Calculated properties

sX-LDA predicts that 8H-ZnS in P63mc, hexagonal has a calculated maximum bandgap in the neighbourhood of the Fermi energy of 3.108 eV and a calculated energy gap between occupied and unoccupied states of 3.108 eV. Experiment gives it a band gap of 3.83 eV (8H).
GGA-PBEsol gives Pt substituting for Ag (site 1 of 3) in Ba2Ag4Zn3Ga in C222 (1 in 12) an energy of substitution of -0.93 eV.